r²SCAN predicts that a pair of carbon and nitrogen interstitials in Mo (molybdenum) [Im3̄m] (supercell with 108 lattice sites) has a C–N interatomic distance (most energetically favourable geometry identified) of 3.66 angstrom.